Si(111), with one H on each top Si atom, etch step (*Si)3SiH + NH3(g) → (*Si)2SiH(NH2) + *SiH (NH3 breaking the Si-Si back bond), 1.15 nm² cell
functional: transition-state theory on rev-vdW-DF2//r²SCAN+rVV10
remark: r2SCAN+rVV10 missed its lab check on barriers
lg(r/s⁻¹) per free surface site at 25 °C, starting from the gas at a pressure of 1 Torr: -24.0
lg(r/s⁻¹) per free surface site at 250 °C, starting from the gas at a pressure of 1 Torr: -12.7
lg(r/s⁻¹) per free surface site at 600 °C, starting from the gas at a pressure of 1 Torr: -6.5
log10 k$_{ads}$→TS (s⁻¹) at 25 °C, adsorbed state as reactant: -17.1

OH-terminated SiO$_2$(101) (α-cristobalite, single silanols, 4.9 OH nm⁻²), etch step (*O)2SiF2 + CH2F2(g) → (*O)SiF3 + *OCH2F (CH2F2 breaking the Si-O back bond; once the site has reacted with 1 HF), 1.63 nm² slab model
functional: transition-state theory on RPBE//r²SCAN+rVV10
remark: r2SCAN+rVV10 missed its lab check on barriers
log10 of the rate of passage through the TS in s⁻¹ per free site from the gas-phase reactant at 1 Torr and 25 °C: -43.5
log10 of the rate of passage through the TS in s⁻¹ per free site from the gas-phase reactant at 1 Torr and 250 °C: -24.3
log10 of the rate of passage through the TS in s⁻¹ per free site from the gas-phase reactant at 1 Torr and 600 °C: -13.8

hydrogen-passivated (2×1) reconstruction of the silicon (001) surface, outside the reaction site, reaction GeCl4(g) → GeCl3* + Cl* (dissociative adsorption) at neighbouring atoms of two dimers in one row (bare Ge and bare Ge), lateral cell area of 2.36 nm²
functional: transition-state theory on HSE06-D3(BJ)//r²SCAN+rVV10
remark: r2SCAN+rVV10 missed its lab check on barriers; a lower path may exist
log rate (base 10, s⁻¹ per free site) with the gas at 1 Torr as the initial state, at 400 °C: 3.3
log rate (base 10, s⁻¹ per free site) with the gas at 1 Torr as the initial state, at 600 °C: 3.1
log rate (base 10, s⁻¹ per free site) with the gas at 1 Torr as the initial state, at 800 °C: 2.9
log rate (base 10, s⁻¹ per free site) with the gas at 1 Torr as the initial state, at 1000 °C: 2.9
log10 k$_{ads}$→TS (k in s⁻¹) at 400 °C: 10.7
log10 k$_{ads}$→TS (k in s⁻¹) at 600 °C: 11.1